formula  space group  system  functional  result
Cd4ZnS4Se  #160  -  Stillinger-Weber (force field)  volume 24.4 Å³/atom
Nb-Pd-Al compound NbPdAl  #107  -  DFT (PBEsol)  phonon-limited resistivity at 300 K 12.3 μΩ cm
AgCuGa2Te3S  #8  +1.5% biaxial strain in the (001) plane  DFT (r2SCAN)  lattice constant a 8.578 Å; lattice constant b 8.398 Å; lattice constant c 7.277 Å; density 5.632 g/cm³; mean distance to the nearest neighbour 2.445 Å; shortest distance from Cu to its first shell of neighbours 2.276 Å
Au2Cu2SnSb (gold copper tin antimonide)  #107  -  DFT (r2SCAN)  energy of formation -0.03 eV/atom